Computed values

Compound	Symmetry	System	Functional	γ_surf [J m-2]
NbPd7	Cmmm	(401) surface	r²SCAN	1.70
monoclinic Mo3Al8	#12	(31-2)-oriented surface	r²SCAN	1.88
trigonal Ba3O2Cl	#164	(10-11)-oriented surface	r²SCAN	0.38
tetragonal Sc4Co4Ge7	#139	(310)-oriented surface	r²SCAN	1.57
chalcopyrite CdSnP2	I-42d	(116) surface	r²SCAN+rVV10	0.87
orthorhombic Hg2ZnS3	#44	(100)-oriented surface	r²SCAN+rVV10	0.43
tetragonal Fe2Ir	#139	(110)-oriented surface	r²SCAN	2.57
ruthenarsenite (ruthenium arsenide)	-	(101)-oriented surface	r²SCAN	1.26
rhombohedral NaScTe2	#166	(10-17)-oriented surface	r²SCAN	0.35
tetragonal Cu5Ag4	#139	(001)-oriented surface	r²SCAN	1.02
rhombohedral K3AuS2	#167	(01-12)-oriented surface	r²SCAN	0.33
orthorhombic Mg2PtO4	#74	(001)-oriented surface	r²SCAN+rVV10	1.56
Os2Ge3	Pbcn	(021) surface	r²SCAN	1.77
orthorhombic Ba3Ag3In	#63	(021)-oriented surface	r²SCAN	0.51
tetragonal Be2SnSiP4	#82	(121)-oriented surface	r²SCAN	1.13
orthorhombic K2Zn6O7	#58	(011)-oriented surface	r²SCAN	0.93